Computed values

Compound; Space group; Case; Theory; Remark; Result; lab value
rhombohedral BiAlO3; -; titanium-for-bismuth substitution, 1 out of 8; TASK; -; "cell spin magnetic moment 1 μ_B; largest atomic spin magnetic moment 0.933 μ_B"; -
Hf4ZnN2; P21/m; neutral hafnium antisite on the zinc site, vs. pure elements, 28 atoms/cell; PBEsol; -; formation energy 3.0 eV; -
Al3P2As; P21; tin-for-phosphorus substitution (site 2 of 2), 1 out of 16; SOGGA11; doubtful: it includes the strain energy of another functional's geometry; ΔE_sub 2.7 eV; -
Si2GeSn; I212121; neutral tin vacancy defect, vs. pure elements, 32 atoms/cell; PBEsol; -; formation energy 2.7 eV; -
CaYPt4Sn2; P-6m2; (11-20) surface, 6.8 Å thick film; r2SCAN; doubtful; density of states within about 0.2 eV of the Fermi energy 0.492 states/eV per atom; -
β-Mn-type Mo3Al2C; -; indium-for-aluminum substitution, 1 out of 8; r2SCAN; -; ΔE_sub 1.1 eV; -
TaNbSi2P2; P4mm; carbon-for-phosphorus substitution (next to 4 Nb, 4 P and 1 Ta), 1 out of 16; r2SCAN; -; ΔE_sub 3.2 eV; -
RhCo8; I4/mmm; (100) surface, 3.7 Å film; PBEsol; -; "average nearest-neighbor distance 2.328 Å; slab thickness between the outermost nuclei 2.291 Å; minimum atomic pair distance r_min 2.246 Å"; -
In3Al5P8; R3m; neutral P vacancy (site 3 of 8), 48-atom cell, from the pure elements; r2SCAN; -; formation energy 2.8 eV; -
WCr; Imma; (001) surface, 8.5 Å thick film; BLYP; doubtful: it includes the strain energy of another functional's geometry; surface energy 2.5 J/m²; -
NiGe4; P4/nbm; (001) surface, 10.4 Å thick film; N12; -; WF 4.1 eV; -
CaPtGa; P-6m2; -; r2SCAN; -; "density of states within about 0.2 eV of the Fermi energy 0.545 states/eV per atom; mean Fermi velocity ⟨vF⟩ 6.624 10⁵ m/s"; -
Cu3Au-type PtCu3; -; -; LDA; -; density of states within about 0.4 eV of the Fermi energy 0.456 states/eV per atom; -
Ba2SmCu3O6; P4/mmm; -; PBEsol; doubtful: a reported test of magnetic order or of stability may not show what is said of it; net magnetization 0.4 Bohr magnetons per atom; -
CaPS3; C2/m; two-dimensional (2D) nanosheet, layer number N = 1; rev-vdW-DF2; -; formation energy from the elements -1.1 eV atom⁻¹; -
Ge2Bi2Te5; P1; neutral bismuth antisite on the tellurium site (site 5 of 10), supercell of 36 atoms; PBEsol; -; "average outward displacement of the defect's nearest neighbors -0.076 Å; maximum host-atom displacement Δr_max 0.260 Å"; -
AgCu5; Cmmm; palladium-for-copper substitution (site 2 of 3), 1 out of 30; PBEsol; -; density of states within about 0.4 eV of the Fermi energy 0.294 states/eV per atom; -
Sb2STe2; R-3m; -; r²SCAN+D3(BJ); -; theoretical lowest direct bandgap 0.279 eV; -
ZnInPO; Pmc21; -; SevenNet-l3i5 (machine-learned potential); -; volume per atom 18 Å³ per atom; -
TaW5; C2/m; (110) surface, 12.0 Å thick film; EAM (force field); -; surface energy 2.9 J/m²; -
Hg3SSeTe; Imm2; neutral Hg vacancy (next to 2 S and 2 Se), 30-atom cell, from the pure elements; mBEEF; doubtful: it includes the strain energy of another functional's geometry; formation energy 2.1 eV; -
Ti4Fe4CoIr3In4; P-43m; -; PBEsol; -; "density of states within about 0.4 eV of the Fermi energy 0.408 states/eV per atom; spin polarization near EF 5.81 %; largest atomic spin magnetic moment 0.344 μ_B"; -
BaSiO3; R-3m; -; PBEsol; -; formation energy from the elements -2.9 eV atom⁻¹; BaSiO3 (P212121): formation enthalpy = -1623.6 kJ/mol (298 K)
Ag2CdGeSe2Te2; Fmm2; -; r2SCAN; without LO-TO splitting; highest optical phonon frequency at Γ 242 cm⁻¹; -